formula; space group; system; theory; remark; work function [eV]
RhCoCuAl₃; Amm2; (010) surface plane, 4.1 Å film; MS-B86bl; -; 4.66
MoRh₂; Pnma; (001) surface plane, 16.4 Å film; r2SCAN+SOC; -; 4.27
Nb8Ir; I4/mmm; (100) surface, 14.5 Å film; r2SCAN+SOC; -; 3.70
Ba₈Pt₃Pd₂; C2/m; (110) surface plane, 7.6 Å film; BEEF-vdW; doubtful: the differences between the cells may be largely numerical noise or rounding; 2.54
Hf₂NiGe₂; C2/m; (010) surface plane, 7.8 Å film; HSE06; -; 4.35
BaAs₃; P2₁/c; (110) surface plane, 9.9 Å film; HSE06; -; 3.53
La6ZnIn; I4/mmm; (100) surface, 5.3 Å film; HSE06; -; 2.92
Mg₂PtSn; P4/mmm; (110) surface plane, 8.9 Å film; LDA; -; 3.90
TaMn2Ge; Fm-3m; (110) surface, 4.2 Å film; r2SCAN+rVV10; -; 4.43
AuO; I41/a; (110) surface, 4.8 Å film; MS0; -; 6.22
LaPdGeP; P4/nmm; (100) surface plane, 10.4 Å film; HSE12s; -; 3.67
CrPt₅; P4/mmm; (110) surface plane, 7.7 Å film; r2SCAN; doubtful; 5.26